Computed values

Crystal; Space group; System; Theory; Mean electron effective mass [m_e]; measured
NbCu₃Se₃Te; R3m, No. 160; -; DFT-PBEsol; 1.01; -
argon; Fm3̄m, No. 225; pressurized to 4 GPa; DFT (LDA); 0.44; Ar (solid, Fm-3m) at ambient pressure: electron mass 0.45 m_e (from Wannier series of methyl iodide impurity, impurity absorption spectra)